compound & space group & functional & calculated density [g cm⁻³] & mean nearest-neighbor separation [Å] & a-axis lattice constant [Å] & b lattice parameter [Å] & lattice constant c [Å] & average distance from the Bi site to its 6 nearest neighbors [Å] \\
\hline
BaBi$_{2}$O$_{4}$ & Cmcm, No. 63 & GGA-PBEsol & 8.602 & 2.378 & 3.524 & 11.69 & 11.61 & 2.414 \\